First-principles data

cubic cesium hexafluoronickelate(IV) [Fm-3m] | r2SCAN meta-GGA | density ρ 4.13 g/cm3 | ΔE vs. competing phases -118 meV atom⁻¹ | crystal binding energy relative to isolated atoms 3.76 eV/atom